When CFe₂Sn₂Y₂ (C2/m, monoclinic) is calculated with DFT (PBEsol), the density of states within about 0.4 eV of the Fermi level is 0.612 states/eV per atom.